First-principles data

Compound  Space group  Method  DOS at the Fermi level [per eV per atom]
VIrGa  Cmcm  r²SCAN  0.50
MgAu₁₄Sn  Amm2  r²SCAN  0.30